First-principles data

compound & symmetry & functional & volume [Å³ per atom] \\
\hline
RhMoNb$_6$ & Pmmm, No. 47 & MACE-MPA-0 (machine-learned potential) & 17.3 \\